PBEsol predicts that HfGeSi2O8 (space group P3m1) (at 3 GPa) has a harmonic average of the effective mass of holes over crystal directions of 1.710 m₀.